Computed values

When Zr3IrGa5 in P-62m is calculated with DFT-r2SCAN, the resistivity from phonons at 300 K (in the basal plane) is 57.29 μΩ cm, the resistivity from phonons at 300 K (along c) is 42.72 μΩ cm, the electron-phonon coupling constant λ is 0.406 and the electrons' mean free path at 300 K is 5.163 nm.